With r2SCAN+U, we obtain for Cr2O3 (Ia-3) a formation energy per atom of -2.31 eV atom⁻¹. Experiment gives Cr2O3 (eskolaite, R-3c) a formation enthalpy of -1134.7 kJ/mol (298 K).